diamond cubic silicon (Fd$\bar{3}$m), sulfur–sulfur complex (S$_{Si}$–S$_{Si}$), charge +1, spin 1/2, about D3d symmetry, nucleus: Si with 4 Si at 2.35 to 2.36 Å, 3.86 Å from the atom with the most spin, mean of 6 alike by HSE06 (remark: probably depends on the cell's size; sensitive to the k-mesh) => net spin on the atom (in its Voronoi cell) 0.006 electrons, net s spin on the atom (in its PAW sphere) 0.001 electrons
reactant complex of the gas-phase abstraction Rh(Me-amd)(CO)2 + O → Rh(CH3NC(CH3)NCH2)(CO)2 + OH, triplet; Me-amd: N,N'-dimethylacetamidinate by r2SCAN-D4//ωB97X-D3(BJ) (remark: not checked against measurements) => enthalpy at 298 K relative to the separated reactants -130.9 kJ/mol
B4 zinc oxide, nickel substitutional on zinc, charge 0, spin 1, about Cs symmetry, nucleus: O with 1 Ni at 1.97 Å and 3 Zn at 1.97 to 1.98 Å, 1.97 Å from the atom with the most spin by DD-PBE0 on HSE06 geometries => isotropic ¹⁷O hyperfine coupling a -18.9 MHz, axial ¹⁷O hyperfine coupling b (A∥ = a + 2b) -5.13 MHz, quadrupole coupling eQVzz/h of ¹⁷O -0.33 MHz, net spin on the atom (in its Voronoi cell) 0.055 electrons
anatase (titanium dioxide), aluminum–yttrium complex (Al$_{Ti}$–Y$_{Ti}$), net charge 0 e by r2SCAN (remark: such values missed their lab check, which had only other elements) => initial-state Ti 2p binding-energy shift from the perfect crystal (one atom 2.8 Å from the defect's centre) -0.51 eV, initial-state Ti 2p binding-energy shift from the perfect crystal (mean over 2 atoms 3.5 Å from the defect's centre) -0.08 eV
gas-phase dissociative electron attachment e⁻ + MgCp(vinyl) → Mg(vinyl) + Cp⁻ by r2SCAN-D4//ωB97X-D3(BJ) (remark: not checked against measurements) => thermochemical threshold energy at 0 K 1.79 eV
zinc-blende GaSb (F-43m), vacancy of Ga next to a vacancy of Sb, charge -2, atom: Sb with 3 Ga at 2.64 Å, 2.3 Å from the defect by r2SCAN ΔSCF (remark: such values missed their lab check, which had only other elements; one k-point can split like atoms by about 0.3 eV) => core-level Sb 3d binding-energy shift (relative to the perfect crystal) -0.97 eV, initial-state part of the Sb 3d shift (relative to the perfect crystal) -0.94 eV, final-state (screening) part of the Sb 3d shift (relative to the perfect crystal) -0.03 eV
hydroxylated alpha-Al$_2$O$_3$ (0001) carrying 15.3 × 10¹⁴ bridging OH/cm², band of the O-H stretch of hydrogen-bonded OH bonded to two Al (the lower in wavenumber of 2 such; one mode per cell) at the reacting site after the step O-H* + SiPh(OMe)3 → O-SiPh(OMe)2* + MeOH, in-plane cell area of 1.4 nm² by r2SCAN+rVV10 (remark: the product may have lower forms) => mean length of the stretching bonds 0.968 Å, Cartesian force constant between the bond's two atoms (along the bond) 44.6 eV/Å², hydrogen-bond length from H to O 1.77 Å
α-cristobalite SiO2(101) with 4.9 single silanols per nm², band of the rock of CH3 bonded to N (mixed with the antisymmetric N-C stretch of CH3 bonded to N; the 3rd highest in wavenumber of 3 such; one mode per cell) at the reacting site after the step O-SiMe3* + Sn(NMe2)4 → O-Sn(NMe2)3* + SiMe3(NMe2) (earlier: SiMe3(NMe2) binds at O-H and loses NMe2 as HNMe2), 1.6 nm² cell by PBEsol (remark: not checked against measurements; the product may have lower forms) => infrared intensity (per cell, field normal to the surface) 1.8 km/mol